{"formula": "Ti₂CO", "sg": "R3m, #160", "xc": "DFT (PBEsol)", "DOS near EF (about ±0.2 eV) [states/eV per atom]": 0.215, "Fermi velocity averaged over the Fermi surface [10⁵ m/s]": 2.923, "G_VRH [GPa]": 152.1, "Hill-averaged Young's modulus [GPa]": 376.9, "elastic stiffness c11 [GPa]": 472.9, "elastic stiffness c12 [GPa]": 119.2}
{"formula": "Ta2Sn2S7Se", "sg": "P3m1", "case": "+1.5% uniaxial strain along [11-20]", "xc": "r2SCAN+D3(BJ)", "⟨ε⊥⟩ [%]": -0.358}